DFT results

[r²SCAN] Cu₂HgAl₂S₅ (Cm): electron band mass = 0.24 m_e
[LDA] AgAlGeS₄ (I4̄): calculated Eg = 1.97 eV
[rev-vdW-DF2] 4H-NbSe₂: E_f = -0.88 eV per atom
[RPA@r2SCAN] VGaO₂ (R3̄m): E_f = -1.84 eV per atom
[GGA-PBEsol] Ni₂AuSn₄ (R3̄m), under 16 GPa pressure: DOS near EF (about ±0.2 eV) = 0.285 states/eV per atom
[r2SCAN+D4] GaB₃N₄ (Imm2), under 2 GPa pressure: calculated minimum direct band gap = 2.503 eV
[HSE06] Hf₂CoIn (P4/mmm), spin polarization neglected: calculated Eg = 0.00 eV
[LDA] Y₃CuO₆ (P1̄) (remark: doubtful: it includes the strain energy of another functional's geometry): E_f = -3.17 eV per atom
[CHGNet 0.3.0 (machine-learned potential)] MgHF (Pmn2₁): cell volume per atom = 11.2 Å³ per atom
[SevenNet-0 (machine-learned potential)] MgTlO6Cl (P312): cell volume per atom = 12.0 Å³ per atom
[MACE-MPA-0+D3(BJ) (machine-learned potential)] Ba2MgB2O6 (R-3m): E_f = -2.98 eV per atom
[HSE06] TiAg₅ (P4/mmm): calculated Eg = 0.00 eV
[GGA-PBEsol] Cs₄IrS₄ (C2/m), ε_[100] = +3%, uniaxial (remark: not the ground state): cell volume per atom = 34.2 Å³ per atom
[SevenNet-l3i5 (machine-learned potential)] TiAlCo₂ (P4/mmm): single-crystal elastic constant C44 = 69.64 GPa, Poisson's ratio νH in the Hill approximation = 0.361, isotropic aggregate VP = 6.435 km s⁻¹, polycrystalline transverse sound velocity = 2.997 km s⁻¹, Debye temperature from elastic constants = 435.9 K
[HISS] RuCu₃Al₃ (R3m), ε_[112̄0] = +2%, uniaxial: DOS near EF (about ±0.2 eV) = 0.333 states/eV per atom, elastic strain energy = 2.117 meV atom⁻¹, uniaxial stress (+ tensile, − compressive) = 1.844 GPa
[BLYP] La2RhPt3Sn4 (P-4m2), at 2 GPa: DOS near EF (about ±0.2 eV) = 0.672 states/eV per atom
[r2SCAN+rVV10] MoTiSe3Te (Cm): DOS near EF (about ±0.2 eV) = 0.623 states/eV per atom
[optB88-vdW+U] Mn₃MoO₆ (R3̄): cell volume per atom = 12.1 Å³ per atom
[HSE12] MoSn₃Se₈ (P3m1): calculated Eg = 0.00 eV
[r2SCAN+SOC] Li3LaAs2 (P-3m1): cell volume per atom = 19.3 Å³ per atom
[HSE06] ordered Mg₀.₅Hg₀.₅S₀.₂₅Se₀.₇₅ (P3m1): calculated Eg = 1.08 eV
[r²SCAN] ordered Si₀.₂₅Ge₀.₇₅ (P3m1), +3% equibiaxial strain in (0001): cell parameter a = 4.076 Å, c-axis lattice parameter = 12.89 Å, calculated density = 4.405 g/cm^3, average nearest-neighbor distance = 2.443 Å, shortest Si–neighbor distance in the first coordination shell = 2.406 Å, largest Si–ligand distance in the first coordination shell = 2.457 Å
[r²SCAN] RhCo₃ (Imm2): E_f = 0.01 eV per atom
[r2SCAN-L] Fe₂InSi (P4/mmm): cell volume per atom = 13.1 Å³ per atom
[rVV10] Hf₃Fe₄Sn (R3̄m) (remark: without LO-TO splitting): highest phonon wavenumber at q = 0 (without LO–TO splitting) = 248 cm-1
[GGA-PBEsol] YMnTiSn₂ (I4̄m2) (remark: doubtful): DOS near EF (about ±0.2 eV) = 0.659 states/eV per atom, spin polarization near the Fermi level = -9.86 %, largest single-site spin moment (m_max) = 2.642 μ_B
[rVV10] C₄H₈N₂O₃ (P2₁), under 1 GPa pressure: electron band mass = 3.40 m_e
[r²SCAN] MgScAg₂ (P4/mmm): single-crystal elastic constant C13 = 66.47 GPa, single-crystal elastic constant C33 = 99.79 GPa, single-crystal elastic constant C44 = 46.65 GPa, Poisson's ratio νH in the Hill approximation = 0.320, isotropic aggregate VP = 4.339 km s⁻¹, polycrystalline transverse sound velocity = 2.232 km s⁻¹
[SevenNet-l3i5 (machine-learned potential)] Sr₂BiAsO₂Te₃ (Cm): E_f = -1.34 eV per atom
[PET-OMat-S (machine-learned potential)] CoPdSi₄ (P4/mmm): VRH shear modulus G = 42.99 GPa, modulus of elasticity (Hill average) = 116.4 GPa, single-crystal elastic constant C11 = 206.0 GPa, single-crystal elastic constant C12 = 81.60 GPa, single-crystal elastic constant C13 = 111.4 GPa, single-crystal elastic constant C33 = 171.4 GPa
[r2SCAN+D3(BJ)] face-centered cubic Ar: calculated Eg = 9.58 eV [experiment: band gap = 14.17 eV (solid, exciton absorption spectrum)]
[GGA-PBEsol] Rb2TeCl4Br2 (I4/mmm), +1.6% uniaxial strain along [110]: electron band mass = 0.47 m_e